Simulation summary

Formula, Symmetry, Functional, Result
NiBeAl3, Cmcm, DFT (r2SCAN), ρ 3.66 g/cc; energy above the lowest-energy combination of other phases 31 meV atom⁻¹; crystal binding energy relative to isolated atoms 4.16 eV/atom; total density of states (TDOS) at E_F 0.19 per eV per atom
Fe₅O₆, No. 14, r2SCAN+U, ρ 5.56 g/cc; energy above the lowest-energy combination of other phases 50 meV atom⁻¹
TlHg3Cd3GeAs3S12, R3, r2SCAN+rVV10, ρ 5.20 g/cc; energy above the lowest-energy combination of other phases 52 meV atom⁻¹; crystal binding energy relative to isolated atoms 2.91 eV/atom
SrPb₄Se₅, No. 123, r2SCAN+rVV10, ρ 7.45 g/cc; energy above the lowest-energy combination of other phases 2 meV atom⁻¹; crystal binding energy relative to isolated atoms 3.80 eV/atom